First-principles data

TaNbAg (No. 129) | PET-MAD-S 1.6 (machine-learned potential) | formation energy from the elements 0.1 eV/atom